Calculated properties

Within PBE0-D3(BJ)//ωB97X-D3(BJ), the gas-phase dissociative electron attachment e⁻ + PtI3 → PtI2 + I⁻ (remark: not checked against measurements) is found to have a thermodynamic threshold energy at 0 K of -1.55 eV.
The reaction O-H* + Ir(acac)3 → O-Ir(acac)2* + Hacac (Ir(acac)3 = tris(acetylacetonato)iridium) at a full inhibitor layer of (dimethylamino)trimethylsilane (bound by SiMe3(NMe2) + H* → SiC3H9* + C2H7N; 2.8 per nm²) on amorphous SiO2 with 4.1 OH per nm² (1.45 nm² cell, gas at 10 Pa) was studied in transition-state theory on rev-vdW-DF2//r2SCAN+rVV10 (remark: not checked against measurements; from a constrained structure, not a true saddle; one patch of a glass that a learned potential made; the slab has a lower form; with estimated vibrations), where its base-10 logarithm of the reactive sticking coefficient, 250 °C equals -50.0.
An In atom (bonded to 6 O at 2.07 to 2.33 Å) in amorphous In-Ga-Zn oxide (In:Ga:Zn = 4:1:1) (defect-free, quenched sample 3) was studied in LAK on r2SCAN geometries (remark: such values missed their lab check, which had only other elements; a learned potential made the glass), where its ¹¹⁵In C_Q equals 202 MHz.
the gas-phase dissociative electron attachment e⁻ + ZrCl2(OMe) → ZrCl(OMe) + Cl⁻ was studied in ωB97M-V//ωB97X-D3(BJ) (remark: not checked against measurements; a ground state's spin is unsure), where its thermodynamic threshold energy at 0 K equals 1.83 eV.
Within LAK on r2SCAN geometries, Ga-site-doped GaAs (F-43m) with 6.9×10²⁰ Mg atoms per cm³ (3.12% of that sublattice) (periodic array of neutral dopants, at the undoped r2SCAN lattice, no spin-orbit coupling) (remark: the same calculation in HSE06 missed its lab check) is found to have a theoretical doping-induced band gap change between the host-like band edges of 0.002 eV.
Within ωB97X-D3(BJ), gaseous SiF3(NHtBu) (name: (tert-butylamino)trifluorosilane) is found to have a center-to-ligand Si-F separation of 1.585 Å, a r(Si-N) of 1.672 Å, a smallest F–Si–F bond angle of 104 °, a maximum F-Si-F angle of 108 °, a θ_min(F–Si–N) of 108 ° and a largest F–Si–N bond angle of 115 °.
Si3Ge:Al (P-4m2, [Al] = 7.5×10²⁰ cm⁻³, 2.08% of Si sites) (ordered alloy, periodic array of neutral dopants, site beside 2 Si and 2 Ge, at the undoped r2SCAN lattice, site symmetry mm2, no spin-orbit coupling) was studied in r²SCAN (remark: the same calculation in HSE06 missed its lab check; another form is close in energy, and other methods may prefer it), where its hole effective mass from the plasma frequency equals 0.351 mₑ and its Drude plasma frequency equals 1.72 eV.
A C atom (in C2H6N; bonded to 3 H and N; one of 2 alike) of the adsorbed product of the step Hf(NMe2)4 → Hf(NMe2)3* + NMe2* on bare Mo(110) surface (coverage 0.89 per nm²) was studied in r2SCAN+rVV10 (remark: the product may have lower forms), where its d(C–H) equals 1.10 Å, its d(C–N) equals 1.47 Å and its height h above the top non-H atom of the adsorbate-free slab equals 2.8 Å.
a free pair of neutral lithium and boron atoms (lowest electronic state found, spin-unrestricted) was studied in scalar-relativistic r2SCAN, where its 2M_S at R = 0.6 Å equals 2, its 2M_S at R = 0.7 Å equals 2, its 2M_S at R = 0.8 Å equals 2, its 2M_S at R = 0.9 Å equals 2, its 2M_S at R = 1 Å equals 2 and its 2M_S at R = 1.1 Å equals 2.
Within RPBE on rescaled r2SCAN geometries, a free-standing 1.83 nm thick (100) film of ZrN [Fm-3m] (8 atomic layers) (remark: this method missed its lab check on elements' work functions) is found to have a work function of 2.13 eV.
Y on Al's site in In3AlAs4 [P-43m] (an ordered alloy, with the pure elements as reservoirs) was studied in rev-vdW-DF2 with HSE06 band edges (remark: not checked against measurements), where its formation energy (E_F = E_g/2) equals -0.35 eV and its energetically most favorable charge state, Fermi level halfway between VBM and CBM equals 0.00 e.
Within r2SCAN+rVV10, the reaction MoO2Cl2 → MoO2Cl* + Cl* at a full inhibitor layer of butylphosphonic acid (bound by BuPO3H2 → PC4H10O3* + ½ H2; 5.4 per nm²), less one molecule per cell, on pristine W(110) (1.48 nm² cell) (remark: not checked against measurements; the inhibitors move aside, over an unknown barrier; the reference layer relaxed to a lower form; the top may be a constrained point on the way into the layer) is found to have a transition-state energy relative to the separated reactants of -0.70 eV.
Within r²SCAN, an O atom (bonded to 1 In and 3 Zn; 3.10 Å from the defect) at an O vacancy holding two H (charge +2; as one H on metal and a hydroxyl; the missing O was bonded to 2 In and 1 Ga; nearest metals Ga at 1.7 Å, In at 2.1 Å, Zn at 3.2 Å, In at 3.3 Å and Zn at 3.4 Å) in amorphous In-Ga-Zn oxide (In:Ga:Zn = 5:1:6) (remark: not checked against measurements; a learned potential made the glass; without the cell's charged background, about 0.2 eV higher per unit of positive charge; with the core hole its sign may differ) is found to have an O 1s XPS binding energy shift (initial-state approximation) referenced to the mean of all O sites in the defect-free film of -0.20 eV and an initial-state O 1s core-level binding energy shift relative to the same atom in the defect-free structure of -0.03 eV.
Si2H6_ad + I_ad → SiH3SiH2_ad + HI_ad on TiSi(210) (Si-terminated, b < c < a) was studied in harmonic transition-state theory on r2SCAN+rVV10//rev-vdW-DF2 (remark: the same calculation in rev-vdW-DF2 missed its lab check on barriers; an adsorbate has partly split; the barrier may be far too high, as the path may not begin at the reactant's lowest pose; only an estimate, as no saddle converged), where its log10(k_f/s⁻¹) at 200 °C, per site at unit coverages equals -7.7, its log10(k_f/s⁻¹) at 300 °C, per site at unit coverages equals -3.8 and its log10(k_f/s⁻¹) at 400 °C, per site at unit coverages equals -1.1.
Within r2SCAN+rVV10, a neutral Sc atom on Ga's site in clean Ga-adatom GaN(0001)-(2×2) surface (1.05 nm² cell) is found to have a mean length of the Sc atom's bonds to the host (in an adatom's place) of 2.67 Å, a mean length of the Sc atom's bonds to the host (in the top atomic layer (a site that bears an adatom)) of 2.22 Å, a mean length of the Sc atom's bonds to the host (in the top atomic layer (a threefold site)) of 2.07 Å, a mean Sc–host bond length d_avg at a site in the third atomic layer of 2.04 Å and a mean length of the Sc atom's bonds to the host (in the fifth atomic layer) of 2.07 Å.
A pair made of a Pt substitutional and an O interstitial defect (Pt_Si–O_i) in diamond cubic Si (charge +1, Cs symmetry, local vibrational mode: the highest of 2, an asymmetric Si-O-Si stretch) was studied in r²SCAN, where its kinetic energy distribution (KED) fraction for the O atom in the defect equals 0.81, its kinetic energy fraction of the mode localized on a Si neighbor at 1.61 Å from the defect O equals 0.10, its kinetic energy fraction of the mode localized on a Si neighbor at 1.62 Å from the defect O equals 0.09 and its vibration angle of the defect's O atom from a ⟨111⟩ direction equals 0 °.
C14 Be2Re (r2SCAN structure) was studied in LAK + Boltzmann transport with a constant mean free path (remark: the same calculation in r2SCAN missed its lab check), where its apparent carrier concentration from the magnitude of the mean Hall coefficient at 295 K equals 11.4 ×10²² cm⁻³ and its Hall mobility at 295 K divided by the mean free path in nm equals 0.575 cm²/Vs.
Within r²SCAN, polar orthorhombic (Pca21) HfO2 ((101) film at +2% biaxial strain, single domain, axis 1 the long one and 3 along the polarization as counted from fluorite) (remark: not checked against measurements) is found to have a second-order elastic constant C11 of 303 GPa, a second-order elastic constant C22 of 405 GPa, a second-order elastic constant C33 of 394 GPa, a second-order elastic constant C23 of 117 GPa, a second-order elastic constant C13 of 78 GPa and a second-order elastic constant C12 of 98 GPa.
Within r²SCAN, a Pt substitutional (Pt_Nb) in Nb [Im-3m] is found to have a relaxation volume in a 216-site supercell of -4.7 Å^3, a shortest defect–Nb distance of 2.86 Å and a net atomic charge of the Pt defect atom from Bader analysis of -1.88 e.
Within HSE06 on r2SCAN geometries, an O atom (bonded to 2 In and 1 Ga at 1.83 to 2.12 Å) in amorphous In-Ga-Zn-O (In:Ga:Zn = 5:1:3) (defect-free, quenched sample 2) (remark: such values missed their lab check; a learned potential made the glass) is found to have an electric quadrupole coupling constant C_Q of the O-17 nucleus of 5.09 MHz.
Within HSE, Ti on Si's site next to a vacancy of C in 4H-SiC [P63mc] (on the hexagonal site of C and the quasi-cubic site of Si, net spin 1 μB at charge -1 and 0 μB at charge -2) is found to have a total mass-weighted distortion ΔQ (-1/-2) of 1.11 amu^½ Å and a largest atomic displacement between the -1 and -2 charge states of 0.10 Å.
Within HSE, a Bi substitutional on Y (Bi_Y) in bixbyite Y2O3 (on the 8a site with 6 O neighbours at a mean 2.28 Å) (remark: spin-orbit coupling matters here, and is left out; the host's gap may be too narrow) is found to have a (+2/0) charge transition level above the VBM of 1.80 eV, a (+2/0) charge transition level below the CBM of 3.86 eV, a (0/-2) charge transition level above the VBM of 4.69 eV and a (0/-2) charge transition level below the CBM of 0.97 eV.
Ni2Si [Pnma] (0.2 at.% excess Si) was studied in PBEsol + transition-state theory with r2SCAN vibrations (remark: the same calculation in r2SCAN missed its lab check on diffusion in compounds; a lower path may exist), where its diffusion activation energy Q of Ni along [100] for net transport, not tracer diffusion, at 300 °C equals 1.44 eV, its lg D of Ni parallel to a at 100 °C, mass-transport diffusivity rather than tracer diffusivity, D in cm² s⁻¹ equals -23.4, its lg D of Ni parallel to a at 300 °C, mass-transport diffusivity rather than tracer diffusivity, D in cm² s⁻¹ equals -16.6 and its lg D of Ni parallel to a at 400 °C, mass-transport diffusivity rather than tracer diffusivity, D in cm² s⁻¹ equals -14.7.
The initial uptake of bis(ethylcyclopentadienyl)ruthenium after the inhibitor bis(dimethylamino)dimethylsilane (100 Pa; a layer with a one-molecule gap in each cell wherever it stays, which leaves SiOCH with none) on model Cu native oxide (Cu2O(100), [μ-OH] = 5.6 nm⁻²) vs. model SiOCH (methylated a-SiO2, [Si-CH3] = 2.8 nm⁻², [OH] = 1.4 nm⁻²) (precursor at 10 Pa) was studied in transition-state theory on r2SCAN+rVV10 (no better than guessing on published processes) (remark: this method missed its lab check on sticking probabilities; first steps on ideal surfaces, not a film's selectivity; one patch of a glass that a learned potential made; the limits are for a further step that takes 1 s or no time; the slab may have a lower form; this approach missed its lab check on selectivity; uptake on SiOCH may be too high; uptake on oxidised Cu is rough), where its lower bound of log10 of the oxidized-Cu-to-SiOCH uptake-rate ratio at 150 °C equals 11.1 and its upper bound on log10(r_ox-Cu/r_SiOCH) at 150 °C equals 15.1.
the gas-phase dissociation SiMe3(iPr) → SiMe2(iPr) + CH3 was studied in B2GP-PLYP-D3(BJ)//ωB97X-D3(BJ) (remark: not checked against measurements), where its 0 K bond dissociation energy equals 3.85 eV.
An In atom (bonded to 6 O; 3.66 Å from the defect) at interstitial H (charge -1; as a hydroxyl; nearest metals In at 2.5 Å, In at 2.6 Å, In at 2.8 Å, In at 2.8 Å and Zn at 3.4 Å) in amorphous In-Ga-Zn-O (In:Ga:Zn = 10:1:1) was studied in HSE06 on r2SCAN geometries (remark: such values missed their lab check, which had only other elements; a learned potential made the glass; it may ionize in a larger cell; metals trap two of the electrons, and in HSE06 such forms are almost never as stable as charge +1; the sign means little, as η is near 1), where its ¹¹⁵In C_Q equals -212 MHz.
the reaction Ti(CH3NCH2)(N(CH3)2)2(Cp)* → Ti(N(CH3)2)2(Cp)* + CH3NCH2* on N/Ti-terminated TiN(100) was studied in harmonic transition-state theory on optB88-vdW//rev-vdW-DF2 (remark: the same calculation in rev-vdW-DF2 missed its lab check on barriers), where its log10 k_f(200 °C) in s⁻¹ equals -2.7, its log10 k_f(300 °C) in s⁻¹ equals 0.2, its log10 k_f(400 °C) in s⁻¹ equals 2.2 and its log10(k_rev/s⁻¹) at 300 °C, per site at unit coverages equals -2.1.
Within r²SCAN, a Zn atom (bonded to 3 O and 1 H; to 4 O without the defect; 1.71 Å from the defect) at an O vacancy holding one H (charge +1; as H on metal; the missing O was bonded to 1 In, 1 Ga and 2 Zn; nearest metals Zn at 1.8 Å, Zn at 2.1 Å, In at 2.5 Å, Ga at 2.9 Å and Zn at 3.4 Å) in amorphous In-Ga-Zn-O (In:Ga:Zn = 4:2:3) (remark: such values missed their lab check; a learned potential made the glass) is found to have a ⁶⁷Zn quadrupolar coupling constant C_Q of 28.3 MHz and an EFG tensor asymmetry of 0.27.
dissociative electron attachment to gas-phase CF2Cl yielding F⁻ and CFCl was studied in CCSD(T)//ωB97X-D3(BJ) (remark: not checked against measurements), where its thermodynamic threshold energy at 0 K equals 0.54 eV.
Within rev-vdW-DF2, Ni single atom on a free-standing 1H-TaS2 monolayer with a single O-for-S substitution in the top S layer (where it lands from below) (remark: the same calculation in r2SCAN+rVV10 missed its lab check) is found to have an out-of-plane position relative to the sheet center plane of -1.78 Å.
Within GGA-PBEsol, the band of the O-H stretch of OH bonded to two Al (the higher in wavenumber of 2 such; 2 modes per cell) at the reacting site before the step O-H* + HfCl4 → O-HfCl3* + HCl on hydroxylated α-Al2O3(0001), with 15.3 bridging OH per nm² (1.4 nm² cell) is found to have a mean length of the bonds involved in the stretch of 0.968 Å.
Bi_i in amorphous Si3N4 (charge -1, mean over cells' lowest sites) was studied in r²SCAN (remark: a learned potential made the glass; the guest binds to a flaw of the glass in some cells), where its Bader charge on the Bi atom equals 0.97 e and its total spin magnetic moment equals 0 Bohr magnetons.